r2SCAN+rVV10 run on PbC2O4 (P-1) finished: bulk modulus B0 = 32 GPa
DFT (r2SCAN) run on LaMnSi2 (Cmcm) finished: bulk modulus B0 = 85 GPa